| compound | space group | theory | result |
|---|---|---|---|
| K2BiF5 | Pnma | r2SCAN | G 14.3 GPa; E-modulus 37.0 GPa; Poisson ratio 0.29; ρ<sub>calc</sub> 4.56 g cm⁻³; bulk modulus (K) 28.4 GPa; universal anisotropy index A^U 0.66 |
| tetragonal intermetallic SrAu<sub>3</sub>In<sub>4</sub> | P4/mmm | r2SCAN | interband ε<sub>2</sub> at 0.5 eV 51; interband ε<sub>2</sub> at 0.75 eV 48; interband ε<sub>2</sub> at 1 eV 37; interband ε<sub>2</sub> at 1.25 eV 28; interband ε<sub>2</sub> at 1.5 eV 21; interband ε<sub>2</sub> at 2 eV 18 |